Calculated properties

monoclinic HfO2 [P21/c], La on Hf's site next to S on O's site, charge 0, spin 1/2, on the O site with 3 Hf at a mean 2.08 Å, about C1 symmetry, nucleus: Hf with 6 O at 2.05 to 2.20 Å and 1 S at 2.49 Å, 2.49 Å from the atom with the most spin / r2SCAN on HSE06 geometries (remark: this charge is never the stable one; the isotropic part lacks core polarization) / ¹⁷⁷Hf Fermi contact hyperfine interaction -14.8 MHz / ¹⁷⁷Hf dipolar HFC A_dip (A∥ = A_iso + 2A_dip) -0.74 MHz
ordered Hf0.5Zr0.5O2 [Pc, #7], defect pair of a W-on-Hf substitution and a La-on-Hf substitution (WHf–LaHf), polar orthorhombic phase, Hf and Zr in alternate (001) planes, charge -1, spin 1, about C1 symmetry, nucleus: Hf with 7 O at 2.04 to 2.24 Å, 3.46 Å from the atom with the most spin / PBEsol on HSE06 geometries (remark: hardly checked against measurements for such a metal; the isotropic part lacks core polarization) / ¹⁷⁷Hf Fermi contact hyperfine interaction 8.26 MHz / ¹⁷⁷Hf dipolar HFC A_dip (A∥ = A_iso + 2A_dip) 0.32 MHz